monoclinic sodium lead sulfide (Na2Pb2S3) [C2/m] by r²SCAN+SOC → hole effective mass (harmonic mean over directions) 0.430 m_e
rhombohedral potassium sodium yttrium chloride (K2NaYCl6) [R-3] by HSE06 (remark: doubtful) → hole effective mass (harmonic mean over directions) 4.719 m_e
rhombohedral BrCoTe [R3m] by HISS → hole effective mass (harmonic mean over directions) 0.693 m_e
orthorhombic calcium zinc oxide (CaZnO2) [Pnma] by TM (remark: doubtful) → hole effective mass (harmonic mean over directions) 1.321 m_e